DFT results

formula  space group  method  result
K3Pb(HF2)F6  C2/c, no. 15  DFT-r2SCAN  average QTAIM charge of K 0.91 e; average QTAIM charge of Pb 2.49 e; average QTAIM charge of H 0.73 e; average QTAIM charge of F -0.74 e
LaNiAuSi2  I-4m2, no. 119  DFT-r2SCAN  average QTAIM atomic volume of La 20.4 Å³; average QTAIM atomic volume of Ni 14.4 Å³; average QTAIM atomic volume of Au 22.0 Å³; average QTAIM atomic volume of Si 16.3 Å³